DFT results

crystal & space group & system & theory & remark & result \\
\hline
ScAuSi & #187 & (11$\bar{2}$0) facet, 6.3 Å slab & DFT-LDA & doubtful: it includes the strain energy of another functional's geometry & surface energy 1.8 J/m² \\
IrRh$_5$Pt$_4$ & #123 & substitutional Ag on the Rh site (site 2 of 3), x_Ag = 20% & HSE06 hybrid DFT & - & density of states within about 0.4 eV of the Fermi level 0.792 states/eV per atom \\
YCu$_4$Ga$_8$ & #12 & neutral C interstitial, pure-element reservoirs, 26-atom supercell & GGA-PBEsol & - & defect formation energy 2.3 eV \\
CuHg$_2$GaTeS$_3$ & #8 & - & r2SCAN meta-GGA & - & energy of formation -0.4 eV per atom \\
Sr$_3$Pt$_7$Zn$_2$ & #12 & substitutional Ni on the Zn site, 1 out of 6 & BEEF-vdW & doubtful: it includes the strain energy of another functional's geometry & substitution energy 0.8 eV \\
TiNb$_2$Pt & #131 & - & GAM & - & density of states within about 0.4 eV of the Fermi level 0.969 states/eV per atom \\
Pd$_2$AuBi & #225 & (110) facet, 4.6 Å slab & SCAN+rVV10 & doubtful & density of states within about 0.2 eV of the Fermi level 0.679 states/eV per atom \\
Mg$_5$Rh$_6$Bi & #65 & (010) facet, 13.2 Å slab & r²SCAN+SOC & - & work function 4.3 eV \\
Cu$_{10}$Zn$_8$InSn & #139 & - & HSE06 hybrid DFT & - & calculated band gap 0.0 eV \\
Sb$_2$Te$_5$ & #12 & - & SevenNet-l3i5+D3(BJ) (machine-learned potential) & - & energy of formation 0.0 eV per atom \\
La$_3$Cu$_8$Zn & #156 & neutral La antisite on the Cu site (next to 6 Cu and 6 La), pure-element reservoirs, 36-atom supercell & PET-OMat-S (machine-learned potential) & - & defect formation energy 1.5 eV \\
Ni2AuSn2Sb2 & R-3m & - & r2SCAN meta-GGA & - & density of states within about 0.2 eV of the Fermi level 0.472 states/eV per atom \\
Hf$_5$ZrSn$_2$Ge & #38 & - & TM & - & density of states within about 0.4 eV of the Fermi level 0.455 states/eV per atom; energy of mixing from Hf6Sn2Ge and Zr6Sn2Ge in the P-62m structure 14.11 meV/atom \\
Ag$_2$ClBr & #122 & - & GGA-PBEsol & - & volume 27 Å³ per atom \\
MnIr$_3$ & #221 & - & r2SCAN meta-GGA & - & net moment 0.6 μB per atom \\
CrFe$_4$Rh & #216 & neutral Fe antisite on the Rh site, 24 atoms per supercell & HISS & - & density of states within about 0.4 eV of the Fermi level 0.359 states/eV per atom; spin polarisation near the Fermi level -20.36 %; net spin moment of the cell 65.3 μB; largest spin moment on one atom 3.555 μB \\
Sc$_2$Mn$_2$FeCo$_3$C$_2$ & #69 & - & r2SCAN meta-GGA & - & net moment 0.7 μB per atom \\
La$_3$ScZn$_4$ & #123 & - & r2SCAN meta-GGA & - & lattice constant a 3.583 Å; lattice constant c 15.08 Å; density 6.204 g/cm³; mean distance to the nearest neighbour 3.081 Å; shortest distance between two atoms 2.812 Å \\
Pt$_8$In$_2$P & #65 & substitutional Ag on the In site, 1 out of 6 & r2SCAN meta-GGA & - & density of states within about 0.4 eV of the Fermi level 0.530 states/eV per atom \\
V5Si3 & P63/mcm & Sb substituting for Si, 1 in 12 & r2SCAN meta-GGA & doubtful & substitution energy 1.9 eV \\
GeSc$_2$Te$_4$ & #82 & - & HSE06 hybrid DFT & - & volume 38 Å³ per atom \\
GeSi$_{11}$ & #157 & neutral Si monovacancy (site 5 of 5), 36 atoms per supercell & LAK & - & calculated widest gap near the Fermi level 0.379 eV; calculated gap between filled and empty levels 0.000 eV \\
GaAl5N3P3 & P3m1 & Ge substituting for P (next to 4 Al), 1 in 12 & SevenNet-0+D3(BJ) (machine-learned potential) & - & substitution energy 1.2 eV \\
Nb$_2$Mo$_3$ & #166 & (0001) facet, 9.2 Å slab & HSEsol & - & work function 3.9 eV \\